DFT results

At the PBEsol+DMFT level, Zr substituting for Y (18-fold site) in Y2Pd5Cu5 (Pmmm) (1 in 4) (remark: doubtful: differences from other cells or methods may come from unequal k-meshes, smearings or other settings) shows a maximum instantaneous local moment of a d shell of 0.666 μ_B.
At the PBEsol+DMFT level, tetragonal TaCo3 (I4/mmm) (remark: doubtful: the result may have an error that comes from the set-up or the analysis) shows a maximum instantaneous local moment of a d shell of 1.484 μ_B.
At the PBEsol+DMFT level, Cd substituting for Cu (next to 3 Ag, 3 Co and 6 Cu) in CoAg2Cu (P3m1) (8.33% Cd) shows a maximum instantaneous local moment of a d shell of 1.841 μ_B.